Computed values

Compound  Symmetry  System  Theory  δ(Ru) relative to metallic Ru [mm/s]  Ru Mössbauer quadrupole coupling constant e²qQ [mm/s]  zz component of the Ru electric-field-gradient tensor in its principal axis system [×10²¹ V/m²]  Quadrupole asymmetry parameter for ruthenium
O₈RbRu₂Sr  C2/m  Ru-99 Mossbauer data  r²SCAN  0.61  -0.22  -2.90  0.01